First-principles data

- TiV4W3 (P-4m2): LDA computed band gap 0.00 eV
- (10-10)-oriented hexagonal TiAs surface (P63/mmc, no. 194): PBEsol surface formation energy 1.29 J m⁻²
- Mg3Sn (I4/mmm): r2SCAN computed band gap 0.00 eV
- triclinic Y2IrO5 (P-1, no. 2): r2SCAN saturation magnetic polarisation Js 0.00 T, ferromagnetic stabilization energy relative to the lowest competing magnetic order -9 meV per magnetic atom
- orthorhombic GeMo2N4 (Pnma, no. 62): r2SCAN D_calc 7.04 g/cm³, E_hull (compound itself excluded from the hull) 16 meV atom⁻¹, cohesion energy 5.31 eV/atom, total density of states (TDOS) at EF 0.13 per eV per atom
- monoclinic SrCdAlF7 (C2/m, no. 12): r2SCAN magnetic moment per atom 0.00 μ_B/atom
- orthorhombic Zr2GeN4 (Imma, no. 74): r2SCAN magnetic moment per atom 0.00 μ_B/atom
- rhombohedral Ta2Mn3Co (R-3m, no. 166): r2SCAN with spin-orbit coupling in second variation μ_orb of the most magnetic atom (r2SCAN) -0.007 μ_B